Simulation summary

an extra Co atom in amorphous Si4O5N2, charge 0, mean over cells' lowest sites by r2SCAN+rVV10 on r2SCAN geometries (remark: not checked against measurements; a learned potential made the glass; charge or spin leaves the guest in some cells) → solution energy (against bulk Co) 1.75 eV, solution energy (against a free Co atom) -3.15 eV
bare TiO₂ anatase (101) surface, Zr atom (bonded to 4 Cl, and to 3 O of the surface) of intact adsorbed ZrCl4, adsorbate coverage of 0.86 per nm² by r2SCAN on r2SCAN+rVV10 geometries → Bader charge of Zr (ground state) 2.50 e, Bader charge of Zr (with the core hole, counting its charge) 2.46 e, adsorbate's gain of Bader electrons with the core hole (which overstates the charge transfer) 0.45
reaction Al(EtCp)I2* → AlI2* + (EtCp)* on Al-terminated Ni2Al3(10-11) by rev-vdW-DF2 → Al-C distance in the transition state (breaking bond) 2.54 Å, magnitude of the transition state's imaginary frequency (rigid slab) 61 cm-1, net Bader charge on the adsorbate in the transition state -2.13 e, zero-point correction to the forward barrier 0.00 eV
monoclinic ZrO₂ (P2₁/c), magnesium–fluorine defect pair (MgZr–FO), charge -1, on the O site with 3 Zr at 2.05 to 2.16 Å, atom: O with 2 Zr at 1.98 to 2.10 Å and 1 Mg at 2.02 Å, 2.0 Å from the defect by PBEsol ΔSCF on r2SCAN geometries (remark: such values missed their lab check) → core-level O 1s binding-energy shift (relative to the same site in the perfect crystal) -0.58 eV, core-level O 1s binding-energy shift (relative to the mean over O's sites in the perfect crystal) -0.80 eV
α-cristobalite SiO₂(101) at a hydroxyl coverage of 4.9 nm⁻² (one OH per silanol Si), reaction O-SiH3* + tBuOH → O-SiH2(OtBu)* + H2 (co-reactant's ligand exchange; following O-H* + SiH3(NiPr2) → O-SiH3* + HNiPr2; the grafted Si is bonded to one O of the surface), in-plane supercell area of 1.63 nm² by transition-state theory on HSE06-D3(BJ)//r2SCAN+rVV10 (remark: r2SCAN+rVV10 missed its lab check on barriers; a higher saddle may lie on the way) → log10 of the rate constant of crossing the barrier in s⁻¹ (from the adsorbed state, 100 °C) -9.0, log10 of the rate constant of crossing the barrier in s⁻¹ (from the adsorbed state, 200 °C) -4.8, log10 of the rate constant of crossing the barrier in s⁻¹ (from the adsorbed state, 300 °C) -2.0, log10 of the rate constant of crossing the barrier in s⁻¹ (from the adsorbed state, 400 °C) -0.1
β-Ga₂O₃ (C2/m), vanadium-on-gallium substitution, gallium site having 4 oxygen neighbours, mean distance 1.84 Å, excess of spin-up over spin-down worth 0 μB at charge +2 and 1 μB at charge +1, charge +1 relaxed to a metastable form by HISS (remark: such values missed their lab check) → emission width at 0 K (electron capture at charge +2) 0.66 eV
Pd at the Σ13 (431) symmetric tilt grain boundary about [1̄11] in bcc Mo, area per solute atom of 1.01 nm² by PBEsol (remark: only its sign in r2SCAN was checked against measurements) → Rice-Wang change in the work of separation per solute atom (negative if embrittling) (solute left where the cleavage finds it) -0.78 eV
gaseous Au(PMe3), name: (trimethylphosphine)gold by G0W0@ωB97X-D3(BJ)//ωB97X-D3(BJ) (remark: not checked against measurements) → binding energy of occupied level 1 (counted from the highest, with levels of like energy grouped) 5.6 eV, binding energy of occupied level 2 (counted from the highest, with levels of like energy grouped) 8.7 eV, binding energy of occupied level 3 (counted from the highest, with levels of like energy grouped) 9.0 eV, binding energy of occupied level 4 (counted from the highest, with levels of like energy grouped) 9.8 eV, binding energy of occupied level 5 (counted from the highest, with levels of like energy grouped) 10.1 eV, binding energy of occupied level 6 (counted from the highest, with levels of like energy grouped) 11.8 eV